Calculated properties

orthorhombic B3 C1 Na1 (Pnma) (carriers: electrons) was studied in PBEsol, with HSE06's band energies, where its n-type weighted mobility μn(md*/m0)^(3/2) equals 290 cm²/(V s), its electron transport relaxation time τe equals 27 fs, its absolute value of the Seebeck coefficient S at n = 10¹⁸ cm⁻³ (n-type, same model) equals 550 μV K⁻¹ and its conduction-band density-of-states mass from the HSE06 band structure equals 2.40 mₑ.
Within PBEsol, with HSE06's band energies, 3R-LaCuO2 is found to have an n-type weighted mobility μn(md*/m0)^(3/2) of 61 cm²/(V s) and a μe ∥ c in a uniaxial crystal of 21 cm²/(V s).
In3GaO6 (R-3) was studied in PBEsol, with HSE06's band energies, where its n-type weighted mobility μn(md*/m0)^(3/2) equals 52 cm²/(V s) and its μe ∥ c in a uniaxial crystal equals 440 cm²/(V s).